PBEsol predicts that Au2TlPb2Sn (space group P-4m2) has a formation energy from the elements of -0.04 eV/atom.

r2SCAN+D4 gives orthorhombic bismuth triiodide (space group #62) a formation energy from the elements of -0.49 eV/atom. As measured, BiI3 (AsI3 type, R-3) has a formation enthalpy of -36 kcal/mol (298 K).

r²SCAN predicts that monoclinic sodium antimonite (space group #4) has a formation energy from the elements of -1.59 eV/atom.

r2SCAN+rVV10 predicts that tetragonal CsHBr$_2$ (space group #140) has a formation energy from the elements of -1.19 eV/atom.

r²SCAN predicts that cubic Sc$_2$Cd$_3$Ge$_3$O$_{12}$ (space group #230) has a formation energy from the elements of -2.23 eV/atom.

r2SCAN+rVV10 gives hexagonal sodium lithium oxide NaLiO$_2$ (space group #194) a formation energy from the elements of -1.43 eV/atom.

r²SCAN predicts that tetragonal magnesium tungstate (space group #88) has a formation energy from the elements of -2.54 eV/atom. Experimentally, MgWO4 (P2/c) has a formation enthalpy of -345.2 kcal/mol (298 K).

r2SCAN+rVV10 predicts that cubic TlNa$_2$SbSe$_3$ (space group #198) has a formation energy from the elements of -0.81 eV/atom.